Ca₄GeTe₂S₃ (C2, No. 5), uniaxial ε_[100] = -2.4%, ε⊥ = 0; HSE06; computed min. direct gap 2.597 eV; E_strained − E_unstrained 4.916 meV per atom; uniaxial stress σ (positive in tension) -2.429 GPa
C₄H₆ (C2/m, No. 12), (001) plane strained biaxially by -2.25%; LDA; electron band mass 0.88 m_e
Hf4O5 (I4/m); WC (remark: doubtful: it includes the strain energy of another functional's geometry); ΔEf -2.72 eV atom⁻¹
Ni₂Mo₂Si₃Ge (P4mm, No. 99); r2SCAN+rVV10; ΔEf -0.10 eV atom⁻¹
zincblende cobalt mononitride; r²SCAN; volume per atom 9.4 A^3/atom
Ru3Ir2Cu2 (R-3m); PBEsol; bulk modulus B0 288 GPa
SrRu₂Pb₂ (I4/mmm, No. 139); PBEsol; volume per atom 23.8 A^3/atom
Rb₂KAu₃Bi₂ (R3̄m, No. 166), under +1.5% shear between [0001] and [112̄0]; PBEsol; electron band mass 0.24 m_e